DFT results

In-Ga-Zn oxide (amorphous, 3:2:1 metal atomic ratio), Ga atom (bonded to 4 O; 3.59 Å from the defect) at interstitial H (charge +1; as a hydroxyl; nearest metals Ga at 2.5 Å, In at 2.6 Å, In at 2.8 Å, In at 3.1 Å and In at 3.3 Å) / r2SCAN (remark: such values missed their lab check; a learned potential made the glass) / C_Q(⁷¹Ga) -15.0 MHz / electric field gradient asymmetry parameter 0.79
amorphous In-Ga-Zn oxide (In:Ga:Zn = 1:4:1), Ga atom (with a share of the trapped electrons; neighbours O at 1.91, 1.93, 1.93 and 2.32 Å; nearest metal Ga at 2.59 Å; 1.78 Å from the defect) at an O vacancy (charge 0; the missing O was bonded to 3 Ga and 1 Zn; nearest metals Ga at 1.4 Å, Ga at 1.8 Å, Ga at 2.4 Å, Zn at 2.5 Å and Ga at 3.7 Å) / LAK on r2SCAN geometries (remark: such values missed their lab check; a learned potential made the glass; the sign means little, as η is near 1) / C_Q(⁷¹Ga) 19.9 MHz / electric field gradient asymmetry parameter 0.99
amorphous In-Ga oxide (In:Ga = 1:5), Ga atom (bonded to 4 O at 1.84 to 1.91 Å) (the higher in coupling of 2 such), defect-free, quenched sample 8 / r2SCAN with semicore states (remark: such values missed their lab check; a learned potential made the glass) / C_Q(⁷¹Ga) 18.5 MHz
glassy Ga2O3, Ga atom (bonded to 4 O at 1.85 to 1.89 Å), defect-free quenched configuration #6 / LAK on r2SCAN geometries (remark: such values missed their lab check; a learned potential made the glass) / C_Q(⁷¹Ga) 18.6 MHz
amorphous In-Ga oxide (In:Ga = 1:2), Ga atom (bonded to 5 O; 3.27 Å from the defect) at interstitial H (charge +1; as a hydroxyl; nearest metals Ga at 2.5 Å, In at 2.9 Å, In at 2.9 Å, Ga at 3.0 Å and Ga at 3.2 Å) / r2SCAN (remark: such values missed their lab check; a learned potential made the glass; the structure isn't a minimum in HSE06) / C_Q(⁷¹Ga) 22.3 MHz / electric field gradient asymmetry parameter 0.61
amorphous gallium zinc oxide with an atomic Ga:Zn ratio of 5:1, Ga atom (bonded to 4 O; to 5 O without the defect; 2.21 Å from the defect) at an O vacancy (charge 0; the missing O was bonded to 3 Ga; nearest metals Ga at 1.5 Å, Ga at 1.6 Å, Ga at 2.2 Å, Ga at 3.1 Å and Zn at 3.5 Å) / LAK on r2SCAN geometries (remark: such values missed their lab check; a learned potential made the glass) / C_Q(⁷¹Ga) -25.0 MHz
amorphous In-Ga-Zn oxide (In:Ga:Zn = 2:1:1), Ga atom (with a share of the trapped electrons; neighbours O at 1.85, 1.85 and 2.00 Å; nearest metal Ga at 2.43 Å; 1.7 Å from the defect) at an O vacancy (charge 0; the missing O was bonded to 1 In and 2 Ga; nearest metals Ga at 1.1 Å, Ga at 1.7 Å, In at 2.6 Å, In at 3.0 Å and Zn at 3.3 Å) / r2SCAN (remark: such values missed their lab check; a learned potential made the glass) / C_Q(⁷¹Ga) 25.6 MHz / electric field gradient asymmetry parameter 0.26
In-Ga-Zn oxide (amorphous, 1:3:6 metal atomic ratio), Ga atom (bonded to 4 O; 3.66 Å from the defect) at an O vacancy holding one H (charge -1; as H on metal; the missing O was bonded to 1 Ga and 3 Zn; nearest metals Zn at 1.7 Å, Ga at 1.8 Å, Zn at 2.1 Å, Zn at 2.1 Å and Ga at 3.4 Å) / r2SCAN (remark: such values missed their lab check; a learned potential made the glass; it may ionize in a larger cell; metals trap two of the electrons, and in HSE06 such forms are almost never as stable as charge +1) / C_Q(⁷¹Ga) 19.6 MHz / electric field gradient asymmetry parameter 0.28
amorphous In-Ga-Zn oxide (In:Ga:Zn = 1:3:2), Ga atom (bonded to 4 O; 3.72 Å from the defect) at an O vacancy (charge +2; the missing O was bonded to 1 In, 1 Ga and 2 Zn; nearest metals Ga at 1.9 Å, Zn at 2.3 Å, Zn at 2.3 Å, In at 2.8 Å and Zn at 3.4 Å) / HSE06 on r2SCAN geometries (remark: such values missed their lab check; a learned potential made the glass) / C_Q(⁷¹Ga) 7.0 MHz
amorphous Ga-Zn oxide (Ga:Zn = 2:1), Ga atom (bonded to 4 O; 3.27 Å from the defect) at interstitial H (charge -1; as H on metal; nearest metals Ga at 1.6 Å, Ga at 2.7 Å, Zn at 3.0 Å, Zn at 3.0 Å and Ga at 3.1 Å) / HSE06 on r2SCAN geometries (remark: such values missed their lab check; a learned potential made the glass; usually not the lowest form at this charge) / C_Q(⁷¹Ga) 13.6 MHz
amorphous indium gallium oxide with an atomic In:Ga ratio of 3:1, Ga atom (bonded to 6 O at 1.90 to 2.17 Å), defect-free quenched configuration #7 / LAK on r2SCAN geometries (remark: such values missed their lab check; a learned potential made the glass) / C_Q(⁷¹Ga) -11.8 MHz
In-Ga-Zn oxide (amorphous, 3:1:2 metal atomic ratio), Ga atom (bonded to 4 O; 3.84 Å from the defect) at an O vacancy (charge +2; the missing O was bonded to 4 In; nearest metals In at 2.3 Å, In at 2.4 Å, In at 2.5 Å, In at 2.6 Å and Ga at 3.5 Å) / HSE06 on r2SCAN geometries (remark: such values missed their lab check; a learned potential made the glass) / C_Q(⁷¹Ga) 17.2 MHz
amorphous indium gallium oxide with an atomic In:Ga ratio of 2:1, Ga atom (bonded to 4 O; 3.54 Å from the defect) at interstitial H (charge -1; as a hydroxyl; nearest metals Ga at 2.4 Å, In at 2.7 Å, In at 2.8 Å, Ga at 2.8 Å and In at 3.0 Å) / LAK on r2SCAN geometries (remark: such values missed their lab check; a learned potential made the glass; it may ionize in a larger cell; metals trap two of the electrons, and in HSE06 such forms are almost never as stable as charge +1) / C_Q(⁷¹Ga) 27.8 MHz
amorphous In-Ga-Zn oxide (In:Ga:Zn = 2:3:1), Ga atom (bonded to 4 O; 2.32 Å from the defect) at an O vacancy (charge +2; the missing O was bonded to 1 In and 2 Ga; nearest metals In at 2.0 Å, Ga at 2.3 Å, Ga at 2.5 Å, Ga at 3.5 Å and Ga at 3.7 Å) / LAK on r2SCAN geometries (remark: such values missed their lab check; a learned potential made the glass; includes a lasting rearrangement of the glass) / C_Q(⁷¹Ga) 24.8 MHz
amorphous In-Ga-Zn oxide (In:Ga:Zn = 2:1:3), Ga atom (bonded to 4 O at 1.84 to 1.91 Å), defect-free, quenched sample 6 / r2SCAN with semicore states (remark: such values missed their lab check; a learned potential made the glass) / C_Q(⁷¹Ga) -23.3 MHz
In-Ga-Zn oxide (amorphous, 10:1:1 metal atomic ratio), Ga atom (neighbours O at 1.83, 1.84 and 1.85 Å; H at 1.68 Å; nearest metal In at 2.89 Å; 1.68 Å from the defect) at an O vacancy holding two H (charge +2; as one H on metal and a hydroxyl; the missing O was bonded to 2 In and 1 Ga; nearest metals Ga at 1.8 Å, In at 2.0 Å, In at 2.3 Å, In at 3.2 Å and In at 3.5 Å) / HSE06 on r2SCAN geometries (remark: such values missed their lab check; a learned potential made the glass) / C_Q(⁷¹Ga) 20.8 MHz / electric field gradient asymmetry parameter 0.83
amorphous gallium zinc oxide with an atomic Ga:Zn ratio of 1:1, Ga atom (bonded to 4 O; 3.05 Å from the defect) at an O vacancy holding two H (charge +2; as one H on metal and a hydroxyl; the missing O was bonded to 1 Ga and 2 Zn; nearest metals Ga at 1.7 Å, Zn at 2.1 Å, Zn at 2.1 Å, Zn at 2.9 Å and Zn at 3.8 Å) / LAK on r2SCAN geometries (remark: such values missed their lab check; a learned potential made the glass) / C_Q(⁷¹Ga) 11.3 MHz
amorphous gallium zinc oxide with an atomic Ga:Zn ratio of 1:5, Ga atom (bonded to 4 O at 1.79 to 1.89 Å), defect-free quenched configuration #4 / r2SCAN with semicore states (remark: such values missed their lab check; a learned potential made the glass) / C_Q(⁷¹Ga) -18.7 MHz
amorphous In-Ga-Zn oxide (In:Ga:Zn = 3:1:1), Ga atom (bonded to 5 O; 2.58 Å from the defect) at interstitial H (charge +1; as a hydroxyl; nearest metals Zn at 2.2 Å, In at 2.4 Å, In at 2.6 Å, Ga at 2.6 Å and In at 2.9 Å) / LAK on r2SCAN geometries (remark: such values missed their lab check; a learned potential made the glass) / C_Q(⁷¹Ga) -7.6 MHz
amorphous In-Ga-Zn oxide (In:Ga:Zn = 1:1:2), Ga atom (bonded to 4 O and 1 H; to 4 O without the defect; 1.74 Å from the defect) at interstitial H (charge -1; as H on metal; nearest metals Zn at 1.7 Å, Ga at 1.7 Å, Zn at 2.6 Å, Ga at 3.2 Å and In at 3.3 Å) / r2SCAN (remark: such values missed their lab check; a learned potential made the glass; usually not the lowest form at this charge; includes a lasting rearrangement of the glass) / C_Q(⁷¹Ga) 21.2 MHz / electric field gradient asymmetry parameter 0.76